DFT results

| Formula | Case | Method | Remark | Initial-state chemical shift of the Zn 1s binding energy from its mean in the defect-free film [eV] | Defect-induced initial-state shift in the Zn 1s binding energy of the same atom [eV] |
|---|---|---|---|---|---|
| reduced-density amorphous InGaZnO₄ (ρ = 4.75 g cm⁻³) | Zn atom (bonded to 4 O; 3.08 Å from the defect) at an O vacancy (charge 0; the missing O was bonded to 1 In and 3 Zn; nearest metals Zn at 1.6 Å, In at 1.6 Å, Zn at 2.3 Å, Zn at 3.0 Å and Zn at 3.1 Å) | r2SCAN | not checked against measurements; a learned potential made the glass; includes a lasting rearrangement of the glass; with the core hole its sign may differ | -0.02 | 0.00 |
| amorphous indium gallium zinc oxide with an atomic ratio of In:Ga:Zn = 2:1:1 | Zn atom (bonded to 5 O; 3.24 Å from the defect) at interstitial H (charge -1; as H on metal; nearest metals Ga at 1.8 Å, In at 2.1 Å, Zn at 2.6 Å, Zn at 2.7 Å and In at 3.0 Å) | r2SCAN | not checked against measurements; a learned potential made the glass; usually not the lowest form at this charge; without the cell's charged background, about 0.2 eV higher per unit of positive charge; with the core hole its sign may differ | -0.06 | 0.01 |
| amorphous In-Ga-Zn oxide (In:Ga:Zn = 1:3:6) | Zn atom (bonded to 4 O; 3.67 Å from the defect) at an O vacancy holding two H (charge +2; as one H on metal and a hydroxyl; the missing O was bonded to 1 Ga and 3 Zn; nearest metals Ga at 1.8 Å, Zn at 2.1 Å, Zn at 2.3 Å, Zn at 2.8 Å and Zn at 3.3 Å) | r2SCAN | not checked against measurements; a learned potential made the glass; the structure isn't a minimum in HSE06; without the cell's charged background, about 0.2 eV higher per unit of positive charge; with the core hole its sign may differ | -0.21 | -0.04 |
| amorphous In-Ga-Zn oxide (In:Ga:Zn = 4:2:3) | Zn atom (bonded to 4 O; 3.59 Å from the defect) at interstitial H (charge -1; as a hydroxyl; nearest metals In at 2.3 Å, Zn at 2.5 Å, In at 2.6 Å, Zn at 2.8 Å and In at 2.9 Å) | r2SCAN | not checked against measurements; a learned potential made the glass; metals trap two of the electrons, and in HSE06 such forms are almost never as stable as charge +1; includes a lasting rearrangement of the glass; without the cell's charged background, about 0.2 eV higher per unit of positive charge; with the core hole its sign may differ | -0.32 | -0.04 |
| amorphous indium gallium zinc oxide with an atomic ratio of In:Ga:Zn = 5:1:6 | Zn atom (bonded to 4 O; 2.89 Å from the defect) at interstitial H (charge -1; as a hydroxyl; nearest metals Zn at 2.4 Å, Zn at 2.5 Å, In at 2.7 Å, Zn at 2.9 Å and Zn at 3.3 Å) | r2SCAN | not checked against measurements; a learned potential made the glass; it may ionize in a larger cell; metals trap two of the electrons, and in HSE06 such forms are almost never as stable as charge +1; without the cell's charged background, about 0.2 eV higher per unit of positive charge; with the core hole its sign may differ | -0.68 | -0.14 |
| amorphous ternary oxide containing gallium and zinc in a mole ratio of 1 to 5 | Zn atom (bonded to 4 O; 3.71 Å from the defect) at interstitial H (charge +1; as a hydroxyl; nearest metals Ga at 2.3 Å, Zn at 2.6 Å, Ga at 2.7 Å, Zn at 2.9 Å and Zn at 3.1 Å) | r2SCAN | not checked against measurements; a learned potential made the glass; without the cell's charged background, about 0.2 eV higher per unit of positive charge; with the core hole its sign may differ | -0.16 | -0.07 |
| amorphous ternary oxide containing indium and zinc in a mole ratio of 1 to 1 | Zn atom (bonded to 4 O; 2.49 Å from the defect) at interstitial H (charge -1; as a hydroxyl; nearest metals Zn at 2.4 Å, Zn at 2.4 Å, Zn at 2.5 Å, In at 2.7 Å and In at 3.0 Å) | r2SCAN | not checked against measurements; a learned potential made the glass; it may ionize in a larger cell; metals trap two of the electrons, and in HSE06 such forms are almost never as stable as charge +1; without the cell's charged background, about 0.2 eV higher per unit of positive charge; with the core hole its sign may differ | -0.41 | 0.09 |
| amorphous indium gallium zinc oxide with an atomic ratio of In:Ga:Zn = 1:1:4 | Zn atom (bonded to 4 O; 3.90 Å from the defect) at interstitial H (charge -1; as a hydroxyl; nearest metals Zn at 2.2 Å, Zn at 2.7 Å, In at 2.7 Å, Zn at 2.7 Å and Zn at 2.8 Å) | r2SCAN | not checked against measurements; a learned potential made the glass; it may ionize in a larger cell; metals trap two of the electrons, and in HSE06 such forms are almost never as stable as charge +1; without the cell's charged background, about 0.2 eV higher per unit of positive charge; with the core hole its sign may differ | -0.24 | -0.03 |
| amorphous In-Zn oxide (In:Zn = 1:3) | Zn atom (bonded to 5 O; 3.27 Å from the defect) at an O vacancy holding two H (charge 0; as two H on metals; the missing O was bonded to 1 In and 3 Zn; nearest metals Zn at 1.9 Å, Zn at 2.1 Å, Zn at 2.2 Å, In at 2.3 Å and Zn at 3.0 Å) | r2SCAN | not checked against measurements; a learned potential made the glass; with the core hole its sign may differ | -0.16 | 0.06 |
| amorphous In-Zn oxide (In:Zn = 1:5) | Zn atom (bonded to 3 O and 1 H; to 4 O without the defect; 1.84 Å from the defect) at an O vacancy holding one H (charge +1; as H on metal; the missing O was bonded to 1 In and 3 Zn; nearest metals Zn at 1.9 Å, Zn at 2.0 Å, In at 2.4 Å, Zn at 2.8 Å and Zn at 3.1 Å) | r2SCAN | not checked against measurements; a learned potential made the glass; without the cell's charged background, about 0.2 eV higher per unit of positive charge; with the core hole its sign may differ | 0.45 | 0.72 |
| amorphous indium gallium zinc oxide with an atomic ratio of In:Ga:Zn = 5:1:3 | Zn atom (bonded to 4 O; 2.67 Å from the defect) at interstitial H (charge -1; as a hydroxyl; nearest metals Zn at 2.7 Å, In at 2.8 Å, In at 2.8 Å, In at 2.8 Å and Zn at 2.9 Å) | r2SCAN | not checked against measurements; a learned potential made the glass; it may ionize in a larger cell; metals trap two of the electrons, and in HSE06 such forms are almost never as stable as charge +1; includes a lasting rearrangement of the glass; without the cell's charged background, about 0.2 eV higher per unit of positive charge; with the core hole its sign may differ | 0.08 | 0.29 |